Simulation summary

With DFT (PBE), we obtain for high-temperature clinoenstatite (magnesium metasilicate) a me* of 0.43 mₑ.